First-principles data

According to r2SCAN, La2Co3RuGe4 [P-4m2] has a computed band gap of 0.00 eV.

According to r2SCAN, Zr3PtNiCuAl3 [P-6] has an energy of formation of -0.78 eV per atom.

According to LDA, ordered In0.75Al0.25P0.5Sb0.5 [Amm2] (under uniaxial strain of -2% in the [100] direction) has a computed band gap of 0.00 eV.

According to PBEsol, W3ReO12 [I4mm] has a volume of 13.7 Å³ per atom.

At the HSE06 level, Cr2Ta2C3 [C2/m] shows an energy of formation of -0.18 eV per atom.

According to vdW-DF-cx, GeBi2S2Te2 [Imm2] (under an applied pressure of 2 GPa) has a volume of 28.6 Å³ per atom.

According to vdW-DF2, Al6N5Sb [R3] has an elastic constant C13 of 59.38 GPa, an elastic constant C33 of 236.2 GPa, an elastic constant C44 of 67.12 GPa, a Poisson's ratio (Hill average) of 0.244, a longitudinal speed of sound in a polycrystal of 7.827 km/s and a transverse speed of sound in a polycrystal of 4.554 km/s.

According to PBEsol, ordered ZrGe0.5Si0.5O4 [I-4] has a volume of 10.1 Å³ per atom.